r2SCAN predicts that La3Ni8Al (R3m, No. 160) has an ωp of 2.27 eV, an rms Fermi velocity ⟨v_F²⟩^(1/2) of 2.30 ×10⁵ m/s, a product of resistivity and mean free path of 23.4 ×10⁻¹⁶ Ω m², a minimum plasma frequency of 1.72 eV, a ħω_p (max) of 2.50 eV and an electrical resistivity times electron mean free path (ρ·λ) for transport along the best axis of 19.6 ×10⁻¹⁶ Ω m².
r2SCAN predicts that CrPd9Zn2 (P4/mmm, No. 123) has an ωp of 3.67 eV, an rms Fermi velocity ⟨v_F²⟩^(1/2) of 2.66 ×10⁵ m/s, a product of resistivity and mean free path of 11.6 ×10⁻¹⁶ Ω m², a minimum plasma frequency of 3.04 eV, a ħω_p (max) of 3.94 eV and an electrical resistivity times electron mean free path (ρ·λ) for transport along the best axis of 10.6 ×10⁻¹⁶ Ω m².
r2SCAN gives Pt2Ga (P63/mmc, No. 194) an ωp of 5.50 eV, an rms Fermi velocity ⟨v_F²⟩^(1/2) of 8.91 ×10⁵ m/s, a product of resistivity and mean free path of 14.7 ×10⁻¹⁶ Ω m², a minimum plasma frequency of 3.70 eV, a ħω_p (max) of 6.20 eV and an electrical resistivity times electron mean free path (ρ·λ) for transport along the best axis of 11.7 ×10⁻¹⁶ Ω m².
r2SCAN gives RhPd5 (Cmmm) an ωp of 5.98 eV, an rms Fermi velocity ⟨v_F²⟩^(1/2) of 4.27 ×10⁵ m/s, a product of resistivity and mean free path of 7.50 ×10⁻¹⁶ Ω m², a minimum plasma frequency of 5.52 eV, a ħω_p (max) of 6.31 eV and an electrical resistivity times electron mean free path (ρ·λ) for transport along the best axis of 6.63 ×10⁻¹⁶ Ω m².
r2SCAN predicts that Rh4PtGa5 (P4/mmm, No. 123) has an ωp of 4.63 eV, an rms Fermi velocity ⟨v_F²⟩^(1/2) of 5.67 ×10⁵ m/s, a product of resistivity and mean free path of 15.3 ×10⁻¹⁶ Ω m², a minimum plasma frequency of 4.42 eV, a ħω_p (max) of 5.04 eV and an electrical resistivity times electron mean free path (ρ·λ) for transport along the best axis of 14.2 ×10⁻¹⁶ Ω m².
r²SCAN+rVV10 predicts that Sr6AsS4 (Cmcm) has an ωp of 0.20 eV, an rms Fermi velocity ⟨v_F²⟩^(1/2) of 1.70 ×10⁵ m/s, a minimum plasma frequency of 0.15 eV, a ħω_p (max) of 0.23 eV and a degree of transport spin polarisation of 6 %.
r2SCAN gives YSc3Hf2N6 (C2/m, No. 12) an ωp of 5.41 eV, an rms Fermi velocity ⟨v_F²⟩^(1/2) of 8.57 ×10⁵ m/s, a product of resistivity and mean free path of 14.8 ×10⁻¹⁶ Ω m², a minimum plasma frequency of 5.25 eV, a ħω_p (max) of 5.51 eV and an electrical resistivity times electron mean free path (ρ·λ) for transport along the best axis of 14.0 ×10⁻¹⁶ Ω m².
r2SCAN predicts that Sc3Zr3TaN8 (R-3m, No. 166) has an ωp of 4.66 eV, an rms Fermi velocity ⟨v_F²⟩^(1/2) of 8.12 ×10⁵ m/s, a product of resistivity and mean free path of 18.4 ×10⁻¹⁶ Ω m², a minimum plasma frequency of 4.64 eV, a ħω_p (max) of 4.66 eV and an electrical resistivity times electron mean free path (ρ·λ) for transport along the best axis of 18.1 ×10⁻¹⁶ Ω m².
r2SCAN predicts that La3Zn4In4 (Immm, No. 71) has an ωp of 2.67 eV, an rms Fermi velocity ⟨v_F²⟩^(1/2) of 3.73 ×10⁵ m/s, a product of resistivity and mean free path of 28.1 ×10⁻¹⁶ Ω m², a minimum plasma frequency of 2.53 eV, a ħω_p (max) of 2.75 eV and an electrical resistivity times electron mean free path (ρ·λ) for transport along the best axis of 26.5 ×10⁻¹⁶ Ω m².
r2SCAN predicts that Y5Zn4In (P4/mmm, No. 123) has an ωp of 3.44 eV, an rms Fermi velocity ⟨v_F²⟩^(1/2) of 3.51 ×10⁵ m/s, a product of resistivity and mean free path of 17.3 ×10⁻¹⁶ Ω m², a minimum plasma frequency of 2.58 eV, a ħω_p (max) of 3.80 eV and an electrical resistivity times electron mean free path (ρ·λ) for transport along the best axis of 14.6 ×10⁻¹⁶ Ω m².
r2SCAN predicts that Sr2PdAl6 (P-3m1, No. 164) has an ωp of 4.16 eV, an rms Fermi velocity ⟨v_F²⟩^(1/2) of 5.76 ×10⁵ m/s, a product of resistivity and mean free path of 17.4 ×10⁻¹⁶ Ω m², a minimum plasma frequency of 4.05 eV, a ħω_p (max) of 4.36 eV and an electrical resistivity times electron mean free path (ρ·λ) for transport along the best axis of 15.8 ×10⁻¹⁶ Ω m².
r2SCAN predicts that SmCoC2 (Amm2, No. 38) has an ωp of 2.05 eV, an rms Fermi velocity ⟨v_F²⟩^(1/2) of 2.51 ×10⁵ m/s, a product of resistivity and mean free path of 30.9 ×10⁻¹⁶ Ω m², a minimum plasma frequency of 1.99 eV, a ħω_p (max) of 2.15 eV and an electrical resistivity times electron mean free path (ρ·λ) for transport along the best axis of 25.8 ×10⁻¹⁶ Ω m².